Simulation summary

r2SCAN+rVV10 run on K16ZrPb12O4 [P-43n] finished: mass density = 4.93 g/cc, signed distance to the hull of all other phases (positive above) = 81 meV/atom, cohesive energy E_c = 2.89 eV atom⁻¹
DFT (r2SCAN) run on Mg2CdIn [P4/mmm] finished: mass density = 5.22 g/cc, signed distance to the hull of all other phases (positive above) = 14 meV/atom, electronic DOS g(E_F) = 0.36 per eV per atom
DFT (r2SCAN) run on LaYO2Se [I4mm] finished: mass density = 5.87 g/cc, cohesive energy E_c = 6.61 eV atom⁻¹
r2SCAN+rVV10 run on aluminum monosulfide [P3̄m1] finished: mass density = 2.23 g/cc, signed distance to the hull of all other phases (positive above) = 50 meV/atom, cohesive energy E_c = 4.41 eV atom⁻¹
DFT (r2SCAN) run on O₄RbTlW [C2/c] finished: mass density = 6.73 g/cc, signed distance to the hull of all other phases (positive above) = 4 meV/atom, cohesive energy E_c = 5.22 eV atom⁻¹
DFT (r2SCAN) run on half-Heusler HfPtSn finished: mass density = 12.80 g/cc, signed distance to the hull of all other phases (positive above) = -231 meV/atom, cohesive energy E_c = 6.19 eV atom⁻¹
DFT (r2SCAN) run on RbTaAs2 [I-42d] finished: mass density = 4.85 g/cc, signed distance to the hull of all other phases (positive above) = 261 meV/atom, cohesive energy E_c = 3.95 eV atom⁻¹
r2SCAN+rVV10 run on S₄SbTl₃ [I4̄3m] finished: mass density = 6.36 g/cc, signed distance to the hull of all other phases (positive above) = 27 meV/atom, cohesive energy E_c = 3.13 eV atom⁻¹ [experimental value: S4SbTl3 (P1): density = 6.45 g/cm³ (X-ray density, X-ray diffraction)]
DFT (r2SCAN) run on F₃O₄PSn₃ [R3] finished: mass density = 4.41 g/cc, signed distance to the hull of all other phases (positive above) = -9 meV/atom, cohesive energy E_c = 4.64 eV atom⁻¹
r2SCAN+rVV10 run on ScSiTe₃ [P3̄1m] finished: mass density = 4.95 g/cc, signed distance to the hull of all other phases (positive above) = -46 meV/atom, cohesive energy E_c = 4.11 eV atom⁻¹
r2SCAN+rVV10 run on PbRaSn [P3̄m1] finished: mass density = 7.94 g/cc, signed distance to the hull of all other phases (positive above) = 10 meV/atom, cohesive energy E_c = 3.34 eV atom⁻¹, electronic DOS g(E_F) = 0.02 per eV per atom
DFT (r2SCAN) run on LiPtSn [F4̄3m] finished: mass density = 9.11 g/cc, signed distance to the hull of all other phases (positive above) = 82 meV/atom, cohesive energy E_c = 4.09 eV atom⁻¹, electronic DOS g(E_F) = 0.44 per eV per atom
DFT (r2SCAN) run on As₄CdPd₃Sr₃ [Pmmm] finished: mass density = 6.71 g/cc, signed distance to the hull of all other phases (positive above) = 47 meV/atom, cohesive energy E_c = 3.67 eV atom⁻¹, electronic DOS g(E_F) = 0.38 per eV per atom
DFT (r2SCAN) run on O₆PScSi [P1] finished: mass density = 2.52 g/cc, signed distance to the hull of all other phases (positive above) = 159 meV/atom, cohesive energy E_c = 6.19 eV atom⁻¹
r2SCAN+rVV10 run on NiRuSb₂ [P2₁/m] finished: mass density = 9.46 g/cc, signed distance to the hull of all other phases (positive above) = 43 meV/atom, cohesive energy E_c = 4.50 eV atom⁻¹, electronic DOS g(E_F) = 0.52 per eV per atom
DFT (r2SCAN) run on SrMgPd [P-62m] finished: mass density = 4.85 g/cc, signed distance to the hull of all other phases (positive above) = 19 meV/atom, cohesive energy E_c = 3.05 eV atom⁻¹, electronic DOS g(E_F) = 0.36 per eV per atom
DFT (r2SCAN) run on F₆HfZn [C2/m] finished: mass density = 4.86 g/cc, signed distance to the hull of all other phases (positive above) = 12 meV/atom, cohesive energy E_c = 5.15 eV atom⁻¹
r2SCAN+rVV10 run on In₂Te [I4/mmm] finished: mass density = 6.90 g/cc, signed distance to the hull of all other phases (positive above) = 163 meV/atom, cohesive energy E_c = 2.73 eV atom⁻¹, electronic DOS g(E_F) = 0.32 per eV per atom [experimental value: In2Te (phase not stated): density = 6.47 g/cm³]
DFT (r2SCAN) run on P₃Pd₅Ra [Cmcm] finished: mass density = 8.77 g/cc, signed distance to the hull of all other phases (positive above) = 3 meV/atom, cohesive energy E_c = 4.26 eV atom⁻¹, electronic DOS g(E_F) = 0.38 per eV per atom
DFT (r2SCAN) run on CsCl-type RuSc finished: mass density = 7.42 g/cc, electronic DOS g(E_F) = 0.74 per eV per atom [experimental value: density = 7.4 g/cm³ (B2)]
DFT (r2SCAN) run on RuZn₃ [Pm3̄m] finished: mass density = 9.24 g/cc, signed distance to the hull of all other phases (positive above) = -28 meV/atom, cohesive energy E_c = 2.85 eV atom⁻¹, electronic DOS g(E_F) = 0.33 per eV per atom
DFT (r2SCAN) run on LiNaO₆Sb₂ [R3] finished: mass density = 5.60 g/cc, cohesive energy E_c = 4.24 eV atom⁻¹
r2SCAN+rVV10 run on IPdTl₃ [Pm3̄m] finished: mass density = 9.17 g/cc, cohesive energy E_c = 2.95 eV atom⁻¹, electronic DOS g(E_F) = 0.199 per eV per atom
DFT (r2SCAN) run on beta-AlPt finished: mass density = 12.79 g/cc, signed distance to the hull of all other phases (positive above) = 126 meV/atom, cohesive energy E_c = 5.62 eV atom⁻¹, electronic DOS g(E_F) = 0.31 per eV per atom [experimental value: AlPt (P213): density = 12.8 g/cm³ (X-ray)]